Computed values

MgMnAu₂ (Fm-3m) by SevenNet-l3i5 (machine-learned potential) -> shear modulus (Hill average) 17.44 GPa, Young's modulus (Hill average) 49.62 GPa, elastic constant C11 117.5 GPa, elastic constant C12 101.1 GPa, elastic constant C44 28.76 GPa, Poisson's ratio (Hill average) 0.422